{"formula": "SrIn8", "sg": "I4/mmm", "xc": "DFT (LDA)", "density of states within about 0.4 eV of the Fermi level [states/eV per atom]": 0.445}
{"formula": "Na2TlPS4", "sg": "I-42m", "case": "(100) face, 14.1 Å slab", "xc": "DFT (LDA)", "calculated band gap [eV]": 2.34}
{"formula": "Pb4Se3Te", "sg": "Cmmm", "case": "neutral Se monovacancy (site 2 of 2), supercell size: 32 atoms", "xc": "LC-ωPBE", "calculated widest gap near the Fermi level [eV]": 3.563, "calculated gap between filled and empty levels [eV]": 3.563}
{"formula": "TiCu3Al2", "sg": "P63/mmc", "case": "Zn substituting for Al, 1 in 12", "xc": "DFT-PBEsol", "substitution energy [eV]": 0.53}
{"formula": "Y5InSe4", "sg": "I4/m", "case": "neutral native Y interstitial, 30-atom host supercell, chemical potentials taken from the elemental phases", "xc": "r²SCAN-L", "remark": "doubtful: it includes the strain energy of another functional's geometry", "formation energy [eV]": 4.66}
{"formula": "AgGa2Se4", "sg": "I-4", "case": "Ga-site Cd (site 2 of 2), 1-in-10 replacement", "xc": "DFT (r2SCAN)", "density of states within about 0.4 eV of the Fermi level [states/eV per atom]": 0.636}
{"formula": "Co5NiGa6", "case": "(010) slab, slab thickness ca. 12 Å, Miller indices {110} in the underlying cubic lattice, Fe substitution at the outermost Co positions", "xc": "DFT-PBEsol", "net magnetic moment [μB per atom]": 0.27}
{"formula": "BaPt2As2", "sg": "I4/mmm", "case": "(100) face, 8.9 Å slab", "xc": "DFT (r2SCAN)", "work function [eV]": 3.94}
{"formula": "Hf10PtSb5", "sg": "C2", "case": "neutral Hf monovacancy (6-fold site), 32-atom host supercell, chemical potentials taken from the elemental phases", "xc": "PET-OMat-S (machine-learned potential)", "formation energy [eV]": 1.32}
{"formula": "CaRuP", "case": "(100) slab, about 12 Å thick, orientation given in the ordered crystal's axes, with strontium in place of the outermost calcium", "xc": "HSE12", "density of states within about 0.2 eV of the Fermi level [states/eV per atom]": 0.451}
{"formula": "Sc6AlN7", "sg": "C2/m", "xc": "DFT (r2SCAN)", "remark": "doubtful", "mean electron effective mass [electron masses]": 0.28}
{"formula": "Na3SbCo2O6", "sg": "C2/m", "case": "(010) surface, 9.1 Å film", "xc": "DFT (r2SCAN)", "remark": "doubtful: the reference from which the result counts may be unsound", "surface energy [J/m²]": 0.63}
{"formula": "HfZr2TiN4", "sg": "P4mm", "case": "Zr-site Mo (site 1 of 2), 1-in-8 replacement", "xc": "DFT (r2SCAN)", "substitution energy [eV]": 3.11}
{"formula": "RhAu4", "case": "(101) slab, ~10 Å slab cut parallel to the {531} planes of the cubic parent structure", "xc": "BEEF-vdW", "work function [eV]": 5.48}
{"formula": "RhPt2Zn", "sg": "Cmmm", "case": "Co substituting for Rh, 1 in 8", "xc": "DFT (r2SCAN)", "density of states within about 0.4 eV of the Fermi level [states/eV per atom]": 0.699, "spin polarisation near the Fermi level [%]": -3.90, "net spin moment of the cell [μB]": 1.478, "largest spin moment on one atom [μB]": 2.155}
{"formula": "Y2Ga2Se", "sg": "R-3m", "case": "Te substituting for Se, 1 in 7", "xc": "r²SCAN+SOC", "remark": "doubtful: it includes the strain energy of another functional's geometry", "substitution energy [eV]": 1.03}